{"formula": "N₃NbTa₅", "sg": "Cm", "xc": "r2SCAN", "lattice constant a [Å]": 5.287, "lattice constant b [Å]": 9.175, "lattice constant c [Å]": 4.939, "density [g/cm³]": 14.41, "mean distance to the nearest neighbour [Å]": 2.147, "β of the conventional cell [°]": 90.10}